Simulation summary

According to PBEsol, Rh self-diffusion along the coincidence interface of Rh(111) with O-terminated α-quartz SiO2(0001) (matched at 13:4 surface cells, rotated by 13.9°, SiO2 strained by -1.5% and -1.5%) (remark: the same calculation in r2SCAN missed its lab check; an idealized interface; metastable, as the host can rebuild around the defect) has an activation energy difference relative to bulk diffusion, along the easiest direction of -1.64 eV.
According to HSE06, the F$_{\mathrm{O}}$-N$_{\mathrm{O}}$ associate in α-Al$_{2}$O$_{3}$ (space group R$\bar{3}$c, no. 167) (in its lowest form at each charge) (remark: the supercell may bias an open shell's anisotropy; not checked against measurements) has a sensitivity of the defect formation energy to biaxial tensile strain in the (001) plane, charge state +1, electron chemical potential at the VBM of -20 meV/%, a strain derivative of the defect formation energy for uniaxial stress along [100] (tensile strain positive), charge state +1, E$_{F}$ at the VBM, minimum over defect orientations of -54 meV/% and a strain coefficient of the formation energy (tension positive) for uniaxial loading along [100] with free lateral relaxation, most positive over orientations, charge +1, Fermi level at E$_{V}$ of 20 meV/%.
According to r2SCAN-D4//PBE0-D3(BJ), gaseous Ru(nacnac)2 (nacnac: N,N'-dimethyl-2,4-pentanediiminato) (remark: a ground state's spin is unsure) has a S–T gap (positive when the singlet is lower) of 36.2 kJ mol⁻¹.
According to RPBE, Cu at the Σ7 STGB (boundary plane (21$\bar{3}$0), tilt axis [0001]) in hcp Ru (1.64 solute atoms per nm²) (remark: the same calculation in r2SCAN missed its lab check) has a segregation energy at the most favorable segregation site, referenced to the lowest-energy bulk Ru site (negative means segregation is favorable) of -0.62 eV.